First-principles data

SnBeGe$_{2}$P$_{4}$ (I$\bar{4}$) was studied in MACE-MPA-0 (machine-learned potential), where its lowest zone-center optical phonon frequency (negative if imaginary) equals 62.55 cm⁻¹. Within N12, VGeSb (I4mm) (remark: without LO-TO splitting) is found to have a highest Γ-point phonon frequency of 235 cm⁻¹. Within PET-MAD-S 1.6 (machine-learned potential), In2Al2NSb3 (P3m1) (remark: without LO-TO splitting) is found to have a highest Γ-point phonon frequency of 527 cm⁻¹. Zn$_{2}$HgCdTe$_{4}$ (P3m1) was studied in r²SCAN, where its electron band mass equals 0.07 m₀. TiScMg (I4mm) was studied in LDA+SOC, where its D(E) averaged from about 0.2 eV below to about 0.2 eV above E$_{F}$ equals 0.767 states/eV per atom and its average v$_{F}$ equals 2.522 10⁵ m/s. Within HSE12s, MgCdS2 (I-42d) is found to have a calculated E$_{g}$ of 3.32 eV. CuAg (P-6m2) was studied in vdW-DF3-opt1, where its D(E) averaged from about 0.2 eV below to about 0.2 eV above E$_{F}$ equals 0.306 states/eV per atom and its average v$_{F}$ equals 11.18 10⁵ m/s. Hg$_{3}$CdRh$_{2}$ (Cmmm) (-3% uniaxial strain along [010]) was studied in SOGGA11, where its mean atomic volume equals 18.4 Å³ per atom.